{"compound": "rhombohedral Sb", "space_group": "R-3m", "system": "(10-11) surface, 18.0 Å film", "method": "PBE", "mean distance to the nearest neighbour [Å]": 2.961, "distance between the film's outermost nuclei [Å]": 16.38, "shortest distance between two atoms [Å]": 2.957}
{"compound": "rutile-type silica (100) surface", "system": "10.6 Å thick film", "method": "PBE", "mean distance to the nearest neighbour [Å]": 1.749, "distance between the film's outermost nuclei [Å]": 10.27, "shortest distance between two atoms [Å]": 1.698}
{"compound": "MoSSe", "space_group": "P-3m1", "system": "2D slab, layer count 3", "method": "PBE+D3(BJ)", "mean distance to the nearest neighbour [Å]": 2.446, "height between the outermost atoms [Å]": 15.71, "mean spacing of the layers [Å]": 6.231}
{"compound": "Ti4VCN4 (001) surface", "space_group": "Immm", "system": "7.4 Å thick film", "method": "PBEsol", "mean distance to the nearest neighbour [Å]": 2.020, "distance between the film's outermost nuclei [Å]": 5.873, "shortest distance between two atoms [Å]": 1.961}
{"compound": "fluorite-type platinum dialuminide (111) surface", "space_group": "Fm-3m", "system": "13.6 Å thick film", "method": "PBEsol", "mean distance to the nearest neighbour [Å]": 2.519, "distance between the film's outermost nuclei [Å]": 11.39, "shortest distance between two atoms [Å]": 2.484}
{"compound": "bcc iron (001) surface", "system": "12.9 Å thick film", "method": "PBEsol", "mean distance to the nearest neighbour [Å]": 2.412, "distance between the film's outermost nuclei [Å]": 11.18, "shortest distance between two atoms [Å]": 2.406}
{"compound": "orthorhombic cadmium stannate (010) surface", "system": "10.0 Å thick film", "method": "PBEsol", "mean distance to the nearest neighbour [Å]": 2.101, "distance between the film's outermost nuclei [Å]": 8.632, "shortest distance between two atoms [Å]": 2.041}
{"compound": "LaMnAs (100) surface", "space_group": "P4/nmm", "system": "8.0 Å thick film", "method": "PBEsol", "mean distance to the nearest neighbour [Å]": 2.521, "distance between the film's outermost nuclei [Å]": 6.237, "shortest distance between two atoms [Å]": 2.346}
{"compound": "HgCdS2", "space_group": "P63mc", "system": "(10-10) surface, 10.8 Å film", "method": "PBEsol", "mean distance to the nearest neighbour [Å]": 2.465, "distance between the film's outermost nuclei [Å]": 10.25, "shortest distance between two atoms [Å]": 2.387}
{"compound": "AgIn (11-20) surface", "space_group": "P3m1", "system": "9.4 Å thick film", "method": "PBEsol", "mean distance to the nearest neighbour [Å]": 2.777, "distance between the film's outermost nuclei [Å]": 8.302, "shortest distance between two atoms [Å]": 2.730}
{"compound": "MoCoSi (110) surface", "space_group": "F-43m", "system": "3.9 Å thick film", "method": "PBEsol", "mean distance to the nearest neighbour [Å]": 2.250, "distance between the film's outermost nuclei [Å]": 2.024, "shortest distance between two atoms [Å]": 2.211}
{"compound": "Fe5Ni", "space_group": "Cmmm", "system": "(010) surface, 3.9 Å film", "method": "PBEsol", "mean distance to the nearest neighbour [Å]": 2.381, "distance between the film's outermost nuclei [Å]": 1.947, "shortest distance between two atoms [Å]": 2.325}
{"compound": "CuInSeS", "space_group": "Cc", "system": "(010) surface, 11.9 Å film", "method": "r²SCAN", "mean distance to the nearest neighbour [Å]": 2.351, "distance between the film's outermost nuclei [Å]": 10.35, "shortest distance between two atoms [Å]": 2.202}
{"compound": "TaNbCN (11-20) surface", "space_group": "R3m", "system": "6.3 Å thick film", "method": "PBEsol", "mean distance to the nearest neighbour [Å]": 2.087, "distance between the film's outermost nuclei [Å]": 4.757, "shortest distance between two atoms [Å]": 2.025}
{"compound": "fluorite-type cobalt disilicide (111) surface", "space_group": "Fm-3m", "system": "18.6 Å thick film", "method": "PBE", "mean distance to the nearest neighbour [Å]": 2.317, "distance between the film's outermost nuclei [Å]": 16.87, "shortest distance between two atoms [Å]": 2.293}
{"compound": "Ru (ruthenium)", "system": "(10-10)-oriented film, thickness ~9 Å, Pt replacing the outermost Ru atoms", "method": "PBE", "mean distance to the nearest neighbour [Å]": 2.642, "height between the outermost atoms [Å]": 7.735, "distance from a replaced site to the nearest atom of the rest of the film [Å]": 2.643}
{"compound": "NaHg", "space_group": "Cmcm", "system": "(001) surface, 10.7 Å film", "method": "PBE", "mean distance to the nearest neighbour [Å]": 3.189, "distance between the film's outermost nuclei [Å]": 8.659, "shortest distance between two atoms [Å]": 3.141}
{"compound": "TaMoCN (11-20) surface", "space_group": "P3m1", "system": "4.4 Å thick film", "method": "PBE", "mean distance to the nearest neighbour [Å]": 2.102, "distance between the film's outermost nuclei [Å]": 2.832, "shortest distance between two atoms [Å]": 2.080}
{"compound": "FeCoSi2 (100) surface", "space_group": "P2_1", "system": "4.4 Å thick film", "method": "PBEsol", "mean distance to the nearest neighbour [Å]": 2.273, "distance between the film's outermost nuclei [Å]": 2.834, "shortest distance between two atoms [Å]": 2.246}
{"compound": "FeNiTe2 (11-20) surface", "space_group": "P-3m1", "system": "5.8 Å thick film", "method": "PBEsol", "remark": "doubtful", "mean distance to the nearest neighbour [Å]": 2.445, "distance between the film's outermost nuclei [Å]": 4.037, "shortest distance between two atoms [Å]": 2.397}
{"compound": "Hf2TiC3 (10-10) surface", "space_group": "P-3m1", "system": "8.3 Å thick film", "method": "PBEsol", "mean distance to the nearest neighbour [Å]": 2.129, "distance between the film's outermost nuclei [Å]": 7.085, "shortest distance between two atoms [Å]": 2.031}
{"compound": "TiNiSi2 (100) surface", "space_group": "Pmn2_1", "system": "7.6 Å thick film", "method": "PBE", "mean distance to the nearest neighbour [Å]": 2.403, "distance between the film's outermost nuclei [Å]": 5.983, "shortest distance between two atoms [Å]": 2.317}
{"compound": "Au3CuSn4 (100) surface", "space_group": "C2/m", "system": "5.4 Å thick film", "method": "PBEsol", "mean distance to the nearest neighbour [Å]": 2.653, "distance between the film's outermost nuclei [Å]": 5.077, "shortest distance between two atoms [Å]": 2.540}
{"compound": "Pd4Se (001) surface", "space_group": "P-42_1c", "system": "8.5 Å thick film", "method": "PBEsol", "mean distance to the nearest neighbour [Å]": 2.445, "distance between the film's outermost nuclei [Å]": 6.964, "shortest distance between two atoms [Å]": 2.419}